Computed values

r²SCAN+rVV10 run on clean (0001) facet of Ru, full inhibitor layer of methanesulfonic acid (bound by MeSO3H → CH3SO3* + ½ H2), in-plane cell area 1.57 nm², areal density of 5.7 molecules/nm² finished: average length of the O–Ru bonds anchoring the molecules to the surface = 2.18 Å, average Bader partial charge of the largest surface-bound fragment of a molecule = -0.63 e, dipole moment change per cell with respect to the uninhibited surface (positive end outward = positive) = 2.06 e Å
r²SCAN+rVV10 run on disordered RuO2 layer on Ru(0001), with 3.8 OH per nm² (a model of ruthenium's native oxide), inhibitor layer of acetylacetone (enol) (bound by Hacac + OH* → C5H7O2* + H2O), 1.57 nm² cell, 0.6 molecules per nm² (remark: one patch of a glass that a learned potential made; sensitive to the site) finished: average length of the O–Ru bonds anchoring the molecules to the surface = 2.12 Å, average Bader partial charge of the largest surface-bound fragment of a molecule = -0.45 e, dipole moment change per cell with respect to the uninhibited surface (positive end outward = positive) = 0.72 e Å